DFT results

α-quartz silicon dioxide, N–H defect pair (N_O–H_i), charge 0, C1 symmetry, atom: the defect's N, with 1 H and 2 Si as neighbours by r2SCAN meta-GGA => highest single-atom vibrational wavenumber with all other atoms frozen 1040 cm⁻¹, second-highest vibrational wavenumber from the single-atom partial Hessian (all other atoms frozen) 1017 cm⁻¹, Einstein wavenumber along the softest principal axis (all other atoms fixed) 364 cm⁻¹
second intermediate for Si-N bond breaking in silicon nitride wet etching (cluster model Si(NH2)3-NH2, aqueous, H2O attack assisted by H3PO4), 3 further explicit waters, etchant at 1 mol/L, associative path; at this point: adduct by ωB97M-V/SMD//B3LYP-D4 => Si-N WBO (bond to leaving group) 0.48, central Si atomic charge (IAO) 1.72 e, IAO atomic charge on the departing N atom -0.77 e, Wiberg bond index of the newly formed Si–O bond 0.38
amorphous InGaZnO4, Zn atom (neighbours O at 1.98, 2.12, 2.14 and 2.20 Å; H at 1.64 Å; nearest metal Zn at 2.69 Å; 1.64 Å from the defect) at an O vacancy holding one H (charge -1; as H on metal; the missing O was bonded to 1 In, 1 Ga and 2 Zn; nearest metals Zn at 1.9 Å, Zn at 2.1 Å, In at 2.7 Å, Ga at 2.7 Å and Zn at 3.1 Å) by r2SCAN meta-GGA (remark: such values missed their lab check; a learned potential made the glass; metals trap two of the electrons, and in HSE06 such forms are almost never as stable as charge +1) => ⁶⁷Zn NMR quadrupolar coupling parameter C_Q 25.3 MHz, EFG asymmetry parameter η 0.24
the gas-phase dissociative electron attachment e⁻ + InH3(OMe2) → InH2(OMe2)⁻ (as loosely held pieces) + H by CCSD(T)//ωB97X-D3(BJ) (remark: not checked against measurements) => thermodynamic threshold energy at 0 K 2.01 eV
BPSG dielectric containing three boron and two phosphorus atoms per 14 silicon atoms (represented by Si28B6P4O75), reaction P=O + H2O → P(OH)-OH of one molecule with one P=O bond, representative site with d(P=O) = 1.45 Å, nearest-neighbour O at 1.45, 1.56, 1.57 and 1.61 Å from the attacked P, =O atom bound to 1 P by PBE0-D3(BJ) on r²SCAN+rVV10 geometries (remark: the glass is a bond-switching model) => calculated zone-center band gap of the bare supercell before adding the molecule 7.78 eV, calculated zone-center band gap of the supercell with the intact molecule next to the reaction site 7.52 eV, calculated HOMO–LUMO gap of the transition-state cell at Γ 7.42 eV, calculated supercell band gap at Γ in the product state 7.68 eV
tantalum metal (Ta) in Im-3m, #229, under (112)[-1-11] shear, all other stress components relaxed by DFT (PBEsol) (remark: the same calculation in r2SCAN missed its lab check; in r2SCAN an instability sets in before the peak) => theoretical shear strength at the first true-stress peak 6.97 GPa
Ge-Si bond breaking by OH⁻(aq) in SiGe modeled as a GeH2(OH)-SiH3 cluster, 3 additional explicit water molecules, 1 M etchant, associative mechanism by LC-ωPBE-D3(BJ)/SMD//B3LYP-D4 (remark: this method missed its lab check; ωB97M-V's barriers for Ge and SiGe are far above those from measured etch rates) => Gibbs energy of activation at 25 °C taken as the largest increase from the reactants or any preceding minimum 105.4 kJ/mol, decadic logarithm of the Eyring–Polanyi rate per bond in s⁻¹ at 25 °C with etchant at 1 mol dm⁻³ -5.7
tetragonal (P42/nmc) phase of ZrO2 with cation-site Ta on 12.5% of cation sites and anion-site N on 6.25% of anion sites, fully relaxed Zr28Ta4O60N4 supercell, one special quasi-random structure by HSE06 on r²SCAN+rVV10 geometries (remark: the same calculation in r2SCAN+rVV10 missed its lab check) => energy referenced to the polar Pca21 structure 34.3 meV per formula unit
clean W(110), reaction imidazole → C3H3N2* + H* (by C-H scission), lateral cell area: 1.13 nm² by rev-vdW-DF2//r²SCAN+rVV10 (remark: not checked against measurements) => energy of the adsorbed products relative to the separated reactants, with surface annealing -2.79 eV
gas-phase abstraction Ru(C6H6)(chd) + CH3 → Ru(cyclo[CH2CHCHCHCHCH])(C6H6) + CH4, chd: 1,3-cyclohexadiene by ωB97X-D3(BJ) => C–H bond distance (reacting bond, first reactant) 1.10 angstrom, C–H Mayer bond order in the first reactant (reacting bond) 0.94, Hirshfeld stockholder charge of the first reactant's ruthenium atom 0.32 e, Hirshfeld charge of the reaction-site C atom in the first reactant -0.08 e
gas-phase dissociative ionization e⁻ + GaMeF2 → GaMeF⁺ + F + 2 e⁻ by B2GP-PLYP-D3(BJ)//ωB97X-D3(BJ) (remark: not checked against measurements) => thermodynamic threshold energy at 0 K 12.75 eV
gaseous ZrO(OH)2, name: dihydroxooxozirconium by ωB97M-V//ωB97X-D3(BJ) => O 2p AO contribution to the ionized MO (vertical ionization) 83 %, Zr 4d AO contribution to the ionized MO (vertical ionization) 8 %, RMS radius of the orbital vacated by vertical ionization 1.4 angstrom
the gas-phase dissociative ionization e⁻ + PHBr2 → PHBr + Br⁺ + 2 e⁻ by CCSD(T)//ωB97X-D3(BJ) (remark: not checked against measurements) => thermodynamic threshold energy at 0 K 14.28 eV
outward fluorine transport at the MoSi2(112) surface (tetragonal phase, Si termination), from the preferred subsurface site in the top 2.15 Å to the preferred adsorption site, at 1.2 F atoms per nm² by r²SCAN+rVV10 on rescaled rev-vdW-DF2 geometries (remark: not checked against measurements; a host atom moved far off its site; the saddle leads to a state with a displaced host atom) => overall classical barrier height (ZPE excluded) 1.05 eV
the gas-phase reaction Sc(Me-amd)3 → Sc(Me-amd)2(CH3) + CH3NCNCH3, Me-amd: N,N'-dimethylacetamidinate by ωB97M(2)//PBE0-D3(BJ) (remark: the same calculation in ωB97M-V missed its lab check on main-group barriers; the saddle lies below the separated products; a bond opens before this saddle, over an unknown barrier) => activation enthalpy at 298 K (one step) 250.8 kJ/mol
isolated system of one neutral hydrogen atom and one neutral gallium atom, lowest-energy state found, with respect to the isolated atoms by scalar-relativistic r²SCAN (remark: not checked against measurements) => E_int at R = 0.25 Å 414.0 eV, E_int at R = 0.3 Å 267.0 eV, E_int at R = 0.35 Å 179.8 eV, E_int at R = 0.4 Å 125.9 eV, E_int at R = 0.45 Å 91.29 eV, E_int at R = 0.5 Å 68.01 eV
amorphous Al2O3 with 7.2 OH/nm², reaction W(CO)6 → W(CO)5* + CO at a full inhibitor layer of aniline (bound by aniline + OH* → C6H6N* + H2O; 4.5 per nm²), A = 1.11 nm², P = 10 Pa by transition-state theory on optB88-vdW//r²SCAN+rVV10 (remark: not checked against measurements; from a constrained structure, not a true saddle; one patch of a glass that a learned potential made; the final products' energy is unknown; the slab has a lower form; with estimated vibrations) => log10 of the site-normalized net reaction rate in s⁻¹ at 150 °C, with competing channels neglected -82.7, log10 of the site-normalized net reaction rate in s⁻¹ at 250 °C, with competing channels neglected -67.0, log10 of the site-normalized net reaction rate in s⁻¹ at 350 °C, with competing channels neglected -56.4
a-Si3N4 with an areal density of 4.3 per nm² for NH2 and 4.3 per nm² for NH, reaction N-H* + Hf(OtBu)4 → N-Hf(OtBu)3* + tBuOH (Hf(OtBu)4 = tetrakis(tert-butoxo)hafnium) at a full inhibitor layer of acetylacetone (enol) (bound by Hacac + NH2* → C5H7O2* + NH3; 3.4 per nm²), less one molecule per cell,, A = 1.16 nm², P = 10 Pa by transition-state theory on ωB97M-V//r²SCAN+rVV10 (remark: not checked against measurements; a higher saddle may lie on the way; its edge-sharing tetrahedra may be unusually reactive; one patch of a glass that a learned potential made; the slab has a lower form; with estimated vibrations) => lg(k_rev/s⁻¹), T = 250 °C 10.5, lg of the reactive collision probability at the surface at 250 °C -32.9
monoclinic hafnia in P21/c, #14, Cu substituting for Hf, charge 0, spin 1/2, about C1 symmetry, nucleus: O with 3 Hf at 2.06 to 2.16 Å and 1 O at 2.35 Å, 2.35 Å from the atom with the most spin by HSE06 hybrid DFT (remark: a lower, rearranged state exists) => spin-up minus spin-down p occupation in the atom's PAW sphere 0.159 electrons
palladium silicide (Pd2Si) in P-62m, #189, off-stoichiometric, +0.2 at.% Pd by PBEsol + transition-state theory with r²SCAN vibrations (remark: the same calculation in r2SCAN missed its lab check on diffusion in compounds; may not be converged with the cell's size; the crystal distorts easily, so it may depend on the cell; a lower path may exist) => Arrhenius activation energy of the c-axis mass-transport diffusion coefficient of complete formula units (not a tracer coefficient) at 300 °C 0.65 eV
4H-silicon carbide in P63mc, #186, As–vacancy defect pair (As_Si–V_Si), 4H polytype, charge -1, spin 1, on the quasi-cubic site of Si and the quasi-cubic site of Si, about C1 symmetry, nucleus: Si with 4 C at 1.84 to 1.90 Å, 1.84 Å from the atom with the most spin by PBEsol on HSE06 geometries (remark: the isotropic part lacks core polarization) => Fermi-contact hyperfine coupling a for silicon-29 10.4 MHz, A_dip(²⁹Si) (A∥ = A_iso + 2A_dip) -0.60 MHz
Mo(110) with 3.6×10¹⁴ F/cm² on its terrace, etch step *MoF2 + *F → MoF3(g) (the Mo is an adatom, and takes F from the terrace), lateral cell area of 1.12 nm² by r²SCAN+rVV10 => Mo-F separation at the saddle point (bond formed in the reaction) 2.22 angstrom, Mo-F distance at the transition state, a bond that the reaction breaks, shorter of two 2.66 angstrom, Mo-F distance at the transition state, a bond that the reaction breaks, longer of two 3.46 angstrom, lower limit of the imaginary vibrational frequency at the transition state 112 cm⁻¹
amorphous Si46N32C26H28 (SiCN:H, [H] = 21 at.%), one CO molecule, at the bottleneck of one simulation cell, centered 1.66 Å from the nearest atom of the unperturbed glass, shortest guest–host contact C···H 1.96 Å by PBE0-D3(BJ) on r²SCAN+rVV10 geometries (remark: not checked against measurements; the glass is a bond-switching model; for the intact gas, which may also react with the glass; the gas reacts beyond the saddle) => permeation energy barrier ΔE_perm (top of the easiest pathway through the glass, with the free gas as zero) 1.25 eV, diffusion barrier (highest point on the lowest-barrier path through the glass, relative to the lowest-energy site) 1.58 eV
slab of Si(100)-(2×1) with one NH2 and one H bonded to every dimer, NH2 lining one side of the row and H the other, etch step (*Si)2(*SiH)Si(NH2) + HF(g) → (*Si)2SiF(NH2) + *SiH2 (HF breaking the Si-Si dimer bond), periodic slab with a lateral area of 1.18 nm² by r²SCAN+rVV10 (remark: its k-points omit Γ, so the gap may be too wide) => highest occupied level of the slab relative to the vacuum level before reaction -4.53 eV, E_LUMO − E_vac of the slab before reaction -3.02 eV